Calculated properties

At the r2SCAN meta-GGA level, Co3Si in Fm-3m shows a log-log slope of magnetic moment versus volume of 0.91 and a bulk modulus of 225 GPa.